Simulation summary

hydroxylated (101) surface of α-cristobalite SiO$_2$, 4.9 OH nm⁻², all single silanols, reaction O-Hf(NEtMe)3* + iPrOH → O-Hf(NEtMe)2(OiPr)* + HNEtMe (co-reactant's ligand exchange; following O-H* + Hf(NEtMe)4 → O-Hf(NEtMe)3* + HNEtMe; the grafted Hf is bonded to one O and one OH of the surface), slab model with a 1.63 nm² lateral cell by RPBE//r²SCAN+rVV10 (remark: not checked against measurements) → adsorption energy prior to reaction, negative for binding -0.16 eV, energy of reaction between isolated reactants and isolated products -0.99 eV, reaction energy at the most stable site found, from separated reactants to separated products -0.96 eV, E(adsorbed products) − E(separated reactants), before desorption -0.04 eV, ΔE$_{des}$ of the gaseous product -0.95 eV